Calculations on Tl substituting for Al (site 2 of 4) in ScHf3Al8 [Cm] (1 in 24) with DFT-r2SCAN yield a density of states within about 0.4 eV of the Fermi level of 0.338 states/eV per atom.
With DFT-PBEsol, we obtain for Mo-site Ta (site 2 of 2) in rhombohedral Mo2AlC [R3m, #160] (1 in every 14 substituted) a density of states within about 0.4 eV of the Fermi level of 0.568 states/eV per atom.
With DFT-PBEsol, we obtain for a neutral vacancy on the Ti sublattice in tetragonal TiRu4Al3 [I4/mmm, #139] (periodic cell with 32 atoms) a density of states within about 0.4 eV of the Fermi level of 0.843 states/eV per atom.
With DFT-PBEsol, we obtain for a neutral vacancy on the Ti sublattice (site 2 of 2) in tetragonal Ti2Co2Cu2GaAl [P-4m2, #115] (periodic cell with 32 atoms) a density of states within about 0.4 eV of the Fermi level of 0.766 states/eV per atom.
With DFT-r2SCAN, we obtain for Co-site Ni (6-fold site) in μ-Ta6Co7 (1 in every 28 substituted) a density of states within about 0.4 eV of the Fermi level of 1.076 states/eV per atom.
With vdW-DF-C09, we obtain for orthorhombic BaSr4La [Amm2, #38] a density of states within about 0.4 eV of the Fermi level of 1.608 states/eV per atom.
With DFT-r2SCAN, we obtain for a neutral vacancy on the Sr sublattice in cubic Sr2Ir2O7 [Fd-3m, #227] (periodic cell with 44 atoms) (remark: doubtful: the cells may be in different spin or electronic states, so their differences needn't come from the stated change) a density of states within about 0.4 eV of the Fermi level of 0.625 states/eV per atom, a spin polarisation near the Fermi level of -17.19 %, a net spin moment of the cell of 4.596 μB and a largest spin moment on one atom of 0.619 μB.
With DFT-PBEsol, we obtain for a neutral Al-on-Ru antisite (8-fold site) in Ru3PtAl4 [R-3m] (32-atom cell) a density of states within about 0.4 eV of the Fermi level of 0.213 states/eV per atom.
Calculations on hexagonal BaMg6Zn4 [P-6m2, #187] with DFT (LDA) yield a density of states within about 0.4 eV of the Fermi level of 0.407 states/eV per atom.
With DFT-PBEsol, we obtain for a neutral vacancy on the Au sublattice (next to 4 Au and 4 Sn) in monoclinic Ca3Au9Sn2 [C2/m, #12] (periodic cell with 28 atoms) a density of states within about 0.4 eV of the Fermi level of 0.381 states/eV per atom.
Calculations on hexagonal LaPrRh6B4 [P6/mmm, #191] with r2SCAN+SOC yield a density of states within about 0.4 eV of the Fermi level of 0.507 states/eV per atom, a largest spin moment on one atom of 1.908 μB and a largest orbital moment on one atom, in size of 0.421 μB.
With DFT-r2SCAN, we obtain for C-site B (next to 3 Hf, 1 Nb and 2 Ta) in monoclinic Hf3Ta4NbC8 [P2/m, #10] (1 in every 16 substituted) a density of states within about 0.4 eV of the Fermi level of 0.252 states/eV per atom.
With v2-sregTM, we obtain for Sr-site Na in cubic ordered Sr0.5Ca0.5Ga2 [F-43m, #216] (12.5% Na substitution) (remark: doubtful: the k-mesh, or the interpolation on it, may be too coarse) a density of states within about 0.4 eV of the Fermi level of 0.526 states/eV per atom.
With DFT-HSE06, we obtain for L21 TiCu2Al a density of states within about 0.4 eV of the Fermi level of 0.318 states/eV per atom.
Calculations on Hf-site Pb in trigonal HfNb5C3N3 [P3m1, #156] (1 in every 4 substituted) with r2SCAN+SOC yield a density of states within about 0.4 eV of the Fermi level of 0.319 states/eV per atom.
With r2SCAN+SOC, we obtain for a neutral vacancy on the Ba sublattice in rhombohedral Ba3MgLa3Se8 [R-3m, #166] (periodic cell with 30 atoms) a density of states within about 0.4 eV of the Fermi level of 0.001 states/eV per atom.
Calculations on a neutral Sc vacancy in ScHfGa6 [P4/mmm] (32-atom cell) with DFT-HSE06 yield a density of states within about 0.4 eV of the Fermi level of 0.296 states/eV per atom.
Calculations on Cd substituting for Zn (site 2 of 2) in Cu13Zn3 [P-6m2] (1 in 9) with DFT-HSE06 yield a density of states within about 0.4 eV of the Fermi level of 0.220 states/eV per atom.
Calculations on Pd-site Au (site 2 of 2) in monoclinic Pd2NiAg3Sn2 [Pm, #6] (1 in every 8 substituted) with vdW-DF-cx yield a density of states within about 0.4 eV of the Fermi level of 0.487 states/eV per atom.
With DFT-r2SCAN, we obtain for a neutral Fe-on-Cr antisite in CrFe2GaC [P4/mmm] (30-atom cell) a density of states within about 0.4 eV of the Fermi level of 0.675 states/eV per atom, a spin polarisation near the Fermi level of -32.20 %, a net spin moment of the cell of 38.8 μB and a largest spin moment on one atom of 2.255 μB.
With DFT-r2SCAN, we obtain for Fe-site Sn in cubic perovskite SrFeO3 [Pm-3m, #221] (1 in every 7 substituted) a density of states within about 0.4 eV of the Fermi level of 0.122 states/eV per atom, a spin polarisation near the Fermi level of 17.65 %, a net spin moment of the cell of 24 μB and a largest spin moment on one atom of 3.305 μB.
Calculations on Zr substituting for Nb in cubic perovskite BaNbO3 [Pm-3m] (25% Zr) with DFT-HSE06 yield a density of states within about 0.4 eV of the Fermi level of 0.224 states/eV per atom.
Calculations on Cu-site Ga in cubic Cu3AsS4 [P-43m, #215] (1 in every 12 substituted) with DFT-r2SCAN yield a density of states within about 0.4 eV of the Fermi level of 0.342 states/eV per atom.
With DFT (LDA), we obtain for tetragonal Zr2PtSi2 [P4/mbm, #127] a density of states within about 0.4 eV of the Fermi level of 0.460 states/eV per atom.
Calculations on Au-site Zn in hexagonal BaAuCu [P-6m2, #187] (1 in every 8 substituted) with HISS (remark: doubtful) yield a density of states within about 0.4 eV of the Fermi level of 0.355 states/eV per atom.
With DFT-r2SCAN, we obtain for a neutral vacancy on the S sublattice (site 2 of 2) in triclinic Y6BiAs2S3 [P-1, #2] (periodic cell with 36 atoms) a density of states within about 0.4 eV of the Fermi level of 0.344 states/eV per atom.
Calculations on cubic NbNi2Sn [Fm-3m, #225] with DFT-r2SCAN yield a density of states within about 0.4 eV of the Fermi level of 0.614 states/eV per atom.
With BEEF-vdW, we obtain for monoclinic CoSi [P21/c, #14] a density of states within about 0.4 eV of the Fermi level of 0.246 states/eV per atom.
With r2SCAN+SOC, we obtain for a neutral Pd vacancy (6-fold site) in Ca3Pd7Ag2 [C2/m] (36-atom cell) a density of states within about 0.4 eV of the Fermi level of 0.393 states/eV per atom.
Calculations on Cl substituting for S in Sc2BiS [R-3m] (1 in 7) with DFT-r2SCAN yield a density of states within about 0.4 eV of the Fermi level of 0.469 states/eV per atom.
With DFT-PBEsol, we obtain for neutral interstitial C in monoclinic Y6CSe5 [C2/m, #12] (periodic cell with 36 atoms) a density of states within about 0.4 eV of the Fermi level of 0.366 states/eV per atom.
Calculations on Ga-site Cd (site 1 of 3) in tetragonal Ca2Au3InGa4 [P-4m2, #115] (25% Cd substitution) with DFT (LDA) yield a density of states within about 0.4 eV of the Fermi level of 0.415 states/eV per atom.